Simulation summary

- ZnAg5 (P-62m): r2SCAN ε′(633 nm) -23, imaginary part of the dielectric function at 633 nm 5.1
- ZnIr2NiSc4 (R-3m): r2SCAN ε′(633 nm) -1.5, imaginary part of the dielectric function at 633 nm 9.1
- GaRu4Ti3 (R-3m): r2SCAN ε′(633 nm) 29, imaginary part of the dielectric function at 633 nm 35
- GaPtIrMg (F-43m): r2SCAN ε′(633 nm) -3.2, imaginary part of the dielectric function at 633 nm 17
- YbRu2Si2 (I4/mmm): r2SCAN ε′(633 nm) 1.7, imaginary part of the dielectric function at 633 nm 15
- Ni9SrP5 (P6_3/mmc): r2SCAN ε′(633 nm) 1.8, imaginary part of the dielectric function at 633 nm 20
- Y5Ge3 (P63/mcm): r2SCAN ε′(633 nm) 6.4, imaginary part of the dielectric function at 633 nm 17
- yttrium monoxide (Fddd): r2SCAN ε′(633 nm) -1.3, imaginary part of the dielectric function at 633 nm 4.8
- Ga3MgCa4 (P4/mmm): r2SCAN ε′(633 nm) -5.4, imaginary part of the dielectric function at 633 nm 14
- V8N (P4_2/mnm): r2SCAN ε′(633 nm) 0.62, imaginary part of the dielectric function at 633 nm 26
- LaCuAgSn2 (I-4m2): r2SCAN ε′(633 nm) 3.9, imaginary part of the dielectric function at 633 nm 18
- Rh2Zr3Y2 (C2/m): r2SCAN ε′(633 nm) -2.8, imaginary part of the dielectric function at 633 nm 22
- Zn2Au (Cmcm): r2SCAN ε′(633 nm) -22, imaginary part of the dielectric function at 633 nm 21
- ZnPtMg (P-6m2): r2SCAN ε′(633 nm) -3.7, imaginary part of the dielectric function at 633 nm 17
- RhCu3Al6 (P3m1): r2SCAN ε′(633 nm) 9.6, imaginary part of the dielectric function at 633 nm 22
- Zn4IrNi3 (Pmmm): r2SCAN ε′(633 nm) -6.6, imaginary part of the dielectric function at 633 nm 19
- AgZr7 (Fm-3m): r2SCAN ε′(633 nm) -11, imaginary part of the dielectric function at 633 nm 15
- Al5Fe2Ta (I4/mmm): r2SCAN ε′(633 nm) 5.4, imaginary part of the dielectric function at 633 nm 23
- Zn2PtPd (P4/mmm): r2SCAN ε′(633 nm) -5.3, imaginary part of the dielectric function at 633 nm 13
- CdSnSbAs (R3m): r2SCAN+rVV10 ε′(633 nm) 11, imaginary part of the dielectric function at 633 nm 9.7
- InNb2Ta2 (C2/m): r2SCAN ε′(633 nm) 0.87, imaginary part of the dielectric function at 633 nm 27
- RhLaSrO4 (I4mm): r2SCAN ε′(633 nm) 7.9, imaginary part of the dielectric function at 633 nm 2.4
- AuSn3P (P21/m): r2SCAN+rVV10 ε′(633 nm) -5.5, imaginary part of the dielectric function at 633 nm 23
- Al2RhBa (Cmcm): r2SCAN ε′(633 nm) -2.2, imaginary part of the dielectric function at 633 nm 7.7